Computed values

We ran PBEsol on HSE06 geometries on nickel replacing gallium in beta-Ga2O3 (space group C2/m) (charge 0, spin 1/2, on the Ga site with 6 O at a mean 2.00 Å, about C1 symmetry, nucleus: Ga with 4 O at 1.81 to 1.87 Å, 3.37 Å from the atom with the most spin) (remark: the isotropic part lacks core polarization) and found that its isotropic ⁶⁹Ga hyperfine coupling a is 20.6 MHz and its axial ⁶⁹Ga hyperfine coupling b (A∥ = a + 2b) is 2.68 MHz.
When a defect pair of nitrogen replacing oxygen and a zinc-on-gallium antisite in GaInO4Zn (space group P2/m) (Ga and Zn ordered in rows, charge +3, spin 1/2, on the O site with 1 Ga and 3 In at a mean 2.15 Å, about C1 symmetry, nucleus: Ga with 5 O at 1.85 to 2.23 Å, 3.52 Å from the atom with the most spin) is calculated with r2SCAN on HSE06 geometries (remark: the isotropic part lacks core polarization; in a test radical the isotropic part was over 25% off the all-electron value), the isotropic ⁶⁹Ga hyperfine coupling a is 0.85 MHz and the axial ⁶⁹Ga hyperfine coupling b (A∥ = a + 2b) is 0.41 MHz.
We ran DD-PBE0 on HSE06 geometries on interstitial Co in wurtzite GaN (space group P63mc) (charge +2, spin 3/2, about C3v symmetry, nucleus: Ga with 4 N at 1.84 to 2.09 Å and 1 Co at 2.33 Å, 2.33 Å from the atom with the most spin, mean of 3 alike) (remark: the isotropic part lacks core polarization) and found that its isotropic ⁶⁹Ga hyperfine coupling a is -15.8 MHz and its axial ⁶⁹Ga hyperfine coupling b (A∥ = a + 2b) is 0.59 MHz.